First-principles data

CePtSi in P-6m2 was studied in DFT (r2SCAN), where its net magnetic moment equals 0.00 μB/atom.
Within DFT (PBE), Li3BeMnN4 in P-42m is found to have a volume of 10.8 Å³/atom.
CsNaCrN2 in C2/m was studied in DFT (r2SCAN), where its largest atomic moment equals 1.14 μB, its magnetisation equals 0.00 T and its lead of parallel spins over the best other order equals -121 meV per magnetic atom.
RbFeTe2 in C2/c was studied in r²SCAN+rVV10, where its largest atomic moment equals 3.33 μB and its magnetisation equals 0.00 T.
MgIn2Te4 in I-4 (gap: HSE06, wavelength: 589, thickness: 500) was studied in r²SCAN+rVV10 with independent particles and HSE06's gap, where absorption reaches 1 per μm, where its photon energy at which absorption reaches 1 per μm equals 2.06 eV.
Within optB86b-vdW, AlCl2F in C2/m is found to have a computed least direct gap of 5.52 eV.
LaNbSiO in P4/nmm was studied in DFT (r2SCAN), where its net magnetic moment equals 0.00 μB/atom.
Within r²SCAN+U+rVV10, MoTcCl7 in C2/m is found to have a formation energy of -1.11 eV/atom.